Simulation summary

Formula, Space group, Case, Method, Stokes shift of the Ce³⁺ emission [eV]
BaGd4Si3O13, P6_3, site: Gd2, PBEsol ΔSCF, 0.40
Sr3(BO3)2, R-3c, -, r2SCAN+U ΔSCF, 0.36
Ca3Gd9Al13Si7O44N4, C2, -, PBEsol ΔSCF, 0.34